crystal, space group, system, theory, remark, relative change in the (001) interplanar spacing [%]
Rb2MnF4, I4/mmm, -0.75% biaxial strain in the (001) plane, GGA-PBEsol, -, 0.568
MoGeSi, I4mm, -2% biaxial strain in the (001) plane, GGA-PBEsol, -, 0.968
Zn₂STe, P4̄m2, -2% biaxial strain parallel to (001), GGA-PBE, -, 2.185
W₂NiCuAl₄, P4/mmm, -0.8% biaxial strain parallel to (001), GGA-PBEsol, -, 1.058
TiWRu₂, P4/mmm, -4.5% biaxial strain parallel to (001), r²SCAN, -, 5.813
Ag2MnSnS4, I-42m, -1% biaxial strain in the (001) plane, GGA-PBEsol, -, 1.428
T′-phase Pr₂CuO₄, -, +0.5% biaxial strain parallel to (001), GGA-PBE, -, -0.278
KBaTi2O6, P4/mmm, +0.8% biaxial strain in the (001) plane, LDA, -, -0.544
FePtNi₆, P4/mmm, -4.5% biaxial strain parallel to (001), GGA-PBEsol, -, 5.172
ZnO, P4/mmm, -1.2% biaxial strain in the (001) plane, rVV10, -, -0.154
TaNb3C2N2, I4/mmm, -1% biaxial strain in the (001) plane, r²SCAN, -, 0.409
Ba₂TiSnO₆, P4/mmm, +3% biaxial strain parallel to (001), GGA-PBE, -, -1.835
HfTiZr₂O₈, I4̄2m, +1.5% biaxial strain parallel to (001), r²SCAN, -, -0.887
BaMnSb₂, I4/mmm, +0.5% biaxial strain parallel to (001), GGA-PBE, -, -0.436
D023 ZrAl₃, -, +2% biaxial strain parallel to (001), GGA-PBEsol, -, -0.901
CoPt₂Ni₃Si₆, P4mm, +0.5% biaxial strain parallel to (001), GGA-PBEsol, -, -0.312
HfZrO₄, P4̄m2, +1% biaxial strain parallel to (001), GGA-PBEsol, -, -0.393
Cr₃P, I4̄, +0.5% biaxial strain parallel to (001), GGA-PBE, doubtful, -0.408
CuAlO₂, I4̄2d, +1.6% biaxial strain parallel to (001), GGA-PBEsol, -, -2.088
Hf₂AgCd, P4mm, +1.5% biaxial strain parallel to (001), GGA-PBE, -, -2.092
CoCuAl₃, I4mm, +1% biaxial strain parallel to (001), GGA-PBEsol, -, -1.382
ScBa₂NbO₆, P4/mmm, +0.8% biaxial strain parallel to (001), r²SCAN, -, -0.483
Rb₂NaBiCl₆, P4/mmm, -1% biaxial strain parallel to (001), GGA-PBE, -, 0.583
Ba₂TiTaO₆, P4/mmm, +0.5% biaxial strain parallel to (001), GGA-PBEsol, -, -0.314
CoPtAl₂, P4/mmm, +1% biaxial strain parallel to (001), GGA-PBE, -, -1.175
HfZrSi₂O₈, I4̄m2, -3% biaxial strain parallel to (001), GGA-PBEsol, -, 2.212
WGeSi, I4mm, +1.5% biaxial strain in the (001) plane, GGA-PBE, -, -0.606
Co3Cu3Cd2N2, P-4m2, +1.6% biaxial strain in the (001) plane, GGA-PBE, -, -1.512
BaSrTi₂O₆, I4mm, +1.2% biaxial strain parallel to (001), r²SCAN, -, -1.219
Sr₃ZrHf₂O₉, P4/mmm, -1.5% biaxial strain parallel to (001), GGA-PBEsol, -, 0.655
MgTi₁₁Si₈, P4/m, +0.8% biaxial strain parallel to (001), GGA-PBE, -, -0.805
Sr₂TiRuO₆, P4/mmm, +0.8% biaxial strain parallel to (001), GGA-PBEsol, -, -0.472